{"compound": "α-Al2O3", "system": "F_{O}, net spin 1 μB at charge 0 and 0 μB at charge -1", "method": "r2SCAN meta-GGA", "remark": "one charge is never the lowest (negative U); it has rearranged away from the named sites; one vibration describes it poorly; such values missed their lab check", "Huang Rhys factor (charge 0, from the geometry of charge -1)": 67, "effective phonon energy (charge 0, along the 0/-1 configuration coordinate) [meV]": 35, "effective phonon energy (charge -1, along the 0/-1 configuration coordinate) [meV]": 38, "emission width at 0 K (hole capture at charge -1) [eV]": 0.72}
{"compound": "CH2C(O)CHCC adsorbed on Al-terminated NiAl(100)", "method": "RPBE//rev-vdW-DF2", "remark": "the same calculation in rev-vdW-DF2 missed its lab check", "formation energy (against CH4(g), H2O(g) and H2(g)) [eV]": 6.01}